We ran PW91 on the (001) facet of tetragonal Fe2Co3 intermetallic (space group I4/mmm, No. 139) (14.2 Å thick) (remark: doubtful: it includes the strain energy of another functional's geometry) and found that its surface energy is 2.63 J m⁻².

When the (100) facet of tetragonal titanium molybdenum nitride (TiMoN) (space group I-4m2, No. 119) (6.4 Å thick) is calculated with DFT (PBE), the surface energy is 1.82 J m⁻².